1. HfZrTi2S8 (Pm), -3.6% biaxial strain in the (001) plane, other dimensions held: CHGNet 0.3.0 (machine-learned potential) elastic strain energy 28.01 meV per atom, average of the two in-plane principal stresses (tension taken as positive) -7.038 GPa
2. Ti2Mo2CN (Imm2), +1.6% biaxial strain in the (100) plane, other dimensions held: PET-OMat-S (machine-learned potential) elastic strain energy 9.487 meV per atom, average of the two in-plane principal stresses (tension taken as positive) 7.406 GPa
3. YNiC2 (Amm2), (001) biaxial strain, ε = -3%: PET-OMAD-S (machine-learned potential) elastic strain energy 18.71 meV per atom, average of the two in-plane principal stresses (tension taken as positive) -8.733 GPa
4. CoNi3Si8 (Cmmm), +1.6% uniaxial strain parallel to [010]: PET-MAD-S 1.6 (machine-learned potential) elastic strain energy 1.802 meV per atom, uniaxial stress (tension positive) 2.802 GPa
5. tistarite (Ti2O3), (10-10) biaxial strain, ε = -0.5%: DFT-LDA elastic strain energy 0.529 meV per atom, average of the two in-plane principal stresses (tension taken as positive) -1.814 GPa
6. SnGeSi4N8 (Pm), (001) biaxial strain, ε = +1%: GFN1-xTB (tight binding) elastic strain energy 2.100 meV per atom, average of the two in-plane principal stresses (tension taken as positive) 2.853 GPa
7. Y3Sc4N7 (Cm), (001) biaxial strain, ε = -2%: GGA-PBE elastic strain energy 14.02 meV per atom, average of the two in-plane principal stresses (tension taken as positive) -8.669 GPa
8. In4P3As (Amm2), +1.5% shear strain between [100] and [001]: PET-OMat-S+D3(BJ) (machine-learned potential) elastic strain energy 0.782 meV per atom, shearing stress (τ) 0.613 GPa
9. Ti3SnO8 (C2/m), (001) biaxial strain, ε = -1.2%: rigid-ion Morse (force field) elastic strain energy 3.866 meV per atom, average of the two in-plane principal stresses (tension taken as positive) -4.821 GPa
10. ScInN2 (R-3m), (0001) biaxial strain, ε = -0.75%: AM05 elastic strain energy 1.944 meV per atom, average of the two in-plane principal stresses (tension taken as positive) -3.424 GPa
11. SnSiO4 (Cmmm), +2.4% biaxial strain in the (010) plane: GGA-PBE elastic strain energy 22.41 meV per atom, average of the two in-plane principal stresses (tension taken as positive) 14.43 GPa
12. SnGeSi10 (Cm), +2.4% biaxial strain in the (001) plane: SevenNet-0 (machine-learned potential) elastic strain energy 10.83 meV per atom, average of the two in-plane principal stresses (tension taken as positive) 3.232 GPa
13. TaNbCN (P3m1), +2.4% equibiaxial strain in (11-20), other strain components zero: PET-OMat-S (machine-learned potential) elastic strain energy 22.79 meV per atom, average of the two in-plane principal stresses (tension taken as positive) 10.71 GPa
14. K3ZnH5 (I4/mcm), +1.5% equibiaxial strain in (100), other strain components zero: PET-OMat-S (machine-learned potential) elastic strain energy 0.991 meV per atom, average of the two in-plane principal stresses (tension taken as positive) 0.571 GPa
15. MoSeTe, 2D form, +0.75% equibiaxial in-plane strain: AM05 elastic strain energy 1.577 meV per atom, mean normal membrane stress (tension positive) 0.994 N/m
16. ε-Bi2O3, (100) biaxial strain, ε = -1%: GGA-PBEsol elastic strain energy 1.240 meV per atom, average of the two in-plane principal stresses (tension taken as positive) -0.968 GPa
17. wurtzite InSb, -1.5% uniaxial strain parallel to [1-100]: PET-OMAD-S (machine-learned potential) elastic strain energy 1.200 meV per atom, uniaxial stress (tension positive) -0.726 GPa
18. CrFePtPd (Pmm2), +1.12% shear strain between [001] and [010]: CHGNet 0.3.0 (machine-learned potential) elastic strain energy 0.178 meV per atom, shearing stress (τ) 0.394 GPa
19. MgLa2Ni2 (P4/mbm), +2% equibiaxial strain in (001), other strain components zero: PET-OMAD-S (machine-learned potential) elastic strain energy 6.693 meV per atom, average of the two in-plane principal stresses (tension taken as positive) 2.369 GPa
20. gray As, +2.4% uniaxial strain parallel to [1-100]: SevenNet-l3i5+D3(BJ) (machine-learned potential) elastic strain energy 2.777 meV per atom, uniaxial stress (tension positive) 1.800 GPa
21. wurtzite SiC, +2.25% shear deformation between [1-100] and [0001]: MEAM (force field) elastic strain energy 1.710 meV per atom, shearing stress (τ) 2.369 GPa
22. InGaSb2 (P3m1), -3% equibiaxial strain in (0001), other strain components zero: PET-OMat-S (machine-learned potential) elastic strain energy 19.18 meV per atom, average of the two in-plane principal stresses (tension taken as positive) -3.295 GPa
23. Zn2SeTe (P3m1), +3% shear deformation between [11-20] and [1-100]: DFT-LDA (remark: doubtful: it includes the strain energy of another functional's geometry) elastic strain energy 1.717 meV per atom
24. calcite-type CdCO3, -3.6% equibiaxial strain in (10-10), other strain components zero: GGA-PBE elastic strain energy 22.69 meV per atom, average of the two in-plane principal stresses (tension taken as positive) -8.651 GPa